trigonal IPZr (P3m1); AM05; electron effective mass m*: 0.67 m0
orthorhombic CuHf₂LiSe₅ (Cmcm); revPBE; electron effective mass m*: 0.52 m0